Crystal  Space group  Theory  Real permittivity ε′ at 633 nm  Imaginary part of the dielectric function at 633 nm
Pd2HfGa  P63/mmc  r2SCAN  3.3  6.2
Sc3C2  R-3m  r2SCAN+rVV10  8.6  13
FeTi6N4  Cmcm  r2SCAN  -1.3  21
NaPb2RhO6  R3  r2SCAN  5.9  5.6
SrYGe3  Cmcm  r2SCAN  0.69  15
Sr3Zn2Ga2  C2/m  r2SCAN  -3.2  14
ZnIn2GaSn2  Ibam  r2SCAN  -35  41
La2AuGa10  I4/mmm  r2SCAN  -3.6  30
La2Pd3Al2  Cmcm  r2SCAN  -1.1  15
La3Rh2Pt2Ge4  Immm  r2SCAN  2.8  12
Y4RuIr  C2/c  r2SCAN  2.4  17
MgNiZn2  I4/mmm  r2SCAN  1.2  27
SrAgAlSn2  I-4m2  r2SCAN  11  24
BaCa2Au6  Immm  r2SCAN  0.64  16
Zr5BiAs2  I4/mcm  r2SCAN  -0.76  17
ThSc3Ru4  R-3m  r2SCAN  1.8  18
Pd3Zn7  C2/m  r2SCAN  -11  6.3
Mg4PdPt2Au  R-3m  r2SCAN  -11  11
Zr2NiAu3Al2  P3m1  r2SCAN  11  18
KBaAu2H6  C2/c  r2SCAN  2.6  1.8
Pd2Tl  Pnma  r2SCAN  -8.0  17
BaCuAgSb2  P4/nmm  r2SCAN+rVV10  9.4  8.7
CoNiZn2  P4/mmm  r2SCAN  -4.3  19
Ti8Sn4ON3  P-3m1  r2SCAN  -0.60  19